DFT results

Q: What does r²SCAN with spin–orbit coupling give for C2H4K2N2O5 in #14?
A: The valence-band spin splitting is 0.00 meV, the coefficient α of the SOC-induced valence-band spin splitting is 0.00 eV Å, the spin splitting of the conduction band is 0.00 meV and the spin-splitting parameter α of the conduction band is 0.00 eV Å.

Q: What does r²SCAN with spin–orbit coupling give for SrLaON in Pmma?
A: The valence-band spin splitting is 0.00 meV, the coefficient α of the SOC-induced valence-band spin splitting is 0.00 eV Å, the spin splitting of the conduction band is 0.00 meV and the spin-splitting parameter α of the conduction band is 0.00 eV Å.

Q: What does r²SCAN with spin–orbit coupling give for F14K4Sb2Sn in #2?
A: The valence-band spin splitting is 0.00 meV, the coefficient α of the SOC-induced valence-band spin splitting is 0.00 eV Å, the spin splitting of the conduction band is 0.00 meV and the spin-splitting parameter α of the conduction band is 0.00 eV Å.

Q: What does r²SCAN with spin–orbit coupling give for CdInPS in R3m?
A: The valence-band spin splitting is 0.00 meV and the spin splitting of the conduction band is 0.00 meV.